DFT results

Compound	Symmetry	Functional	Result
ZrNb3C4	Pmmm	DFT-PBEsol	density of states N(E) averaged over approximately EF ± 0.2 eV 0.359 states/eV per atom
K2AgBiCl6	Fm-3m	DFT-PBEsol	calculated minimum direct band gap 2.672 eV